Calculated properties

Within WC, V_Ga (q = 0) (site 3 of 4) in In4Ga4As3Sb5 (space group No. 1) (32-atom cell, chemical potentials of the pure elements) (remark: doubtful: it includes the strain energy of another functional's geometry) is found to have a defect formation energy of 2.0 eV. Sr_i (q = 0) in Ba4Sr5Ir (space group No. 139) (30-atom cell, chemical potentials of the pure elements) was studied in r2SCAN, where its defect formation energy equals 1.5 eV. A neutral Sb-on-P antisite (site 3 of 3) in Ga8P3As2Sb3 (space group P3m1) (48-atom cell, from the pure elements) was studied in GAM (remark: doubtful: it includes the strain energy of another functional's geometry), where its defect formation energy equals 0.7 eV. A neutral Ga interstitial in InGaB2P4 (space group Amm2) (32-atom cell, from the pure elements) was studied in OFR2 (remark: doubtful: it includes the strain energy of another functional's geometry), where its defect formation energy equals 3.0 eV. Within PET-OMAD-S (machine-learned potential), a neutral Pt vacancy in Ta4Pt (space group I4/m) (25-atom cell, Ta-rich) is found to have a defect formation energy of 2.6 eV. A neutral Cu vacancy in ScCu2Zn10 (space group P-1) (26-atom cell, from the pure elements) was studied in MACE-MPA-0 (machine-learned potential), where its defect formation energy equals 0.8 eV. Within r2SCAN, V_O (q = 0) (site 2 of 2) in magnesium carbonate (MgCO3) (space group No. 150) (45-atom cell, chemical potentials of the pure elements) is found to have a defect formation energy of 5.1 eV. A neutral H interstitial in Cd8S7Se (space group R3m) (48-atom cell, from the pure elements) was studied in r2SCAN, where its defect formation energy equals 2.0 eV. Within r2SCAN, V_Te (q = 0) (5-fold site) in Ca6LaTe8 (space group No. 139) (30-atom cell, chemical potentials of the pure elements) is found to have a defect formation energy of 1.0 eV. Sn_S (q = 0) in SnGeSSe3 (space group No. 12) (24-atom cell, chemical potentials of the pure elements) was studied in HSE06+D3(BJ) (remark: doubtful: it includes the strain energy of another functional's geometry), where its defect formation energy equals 1.3 eV. V_As (q = 0) (site 1 of 2) in Ga6NP3As2 (space group No. 1) (24-atom cell, chemical potentials of the pure elements) was studied in r2SCAN, where its defect formation energy equals 2.5 eV. Within r2SCAN+SOC, C_N (q = 0) (site 2 of 2) in Nb8CN3 (space group No. 164) (48-atom cell, chemical potentials of the pure elements) is found to have a defect formation energy of 0.7 eV. Ga_i (q = 0) in Ga5N2As3 (space group No. 5) (30-atom cell, chemical potentials of the pure elements) was studied in vdW-DF2 (remark: doubtful: it includes the strain energy of another functional's geometry), where its defect formation energy equals 4.9 eV. Within N12, Cu_Ta (q = 0) in TaRhCu4 (space group No. 216) (24-atom cell, chemical potentials of the pure elements) (remark: doubtful: it includes the strain energy of another functional's geometry) is found to have a defect formation energy of 1.4 eV. V_S (q = 0) (site 1 of 4) in W2Mo3S4Se6 (space group No. 8) (30-atom cell, chemical potentials of the pure elements) was studied in r2SCAN+rVV10 (remark: doubtful: it includes the strain energy of another functional's geometry), where its defect formation energy equals 3.3 eV. Within PET-OMat-S (machine-learned potential), a neutral Mo interstitial in WMo3C2 (space group P2) (24-atom cell, from the pure elements) is found to have a defect formation energy of 6.1 eV.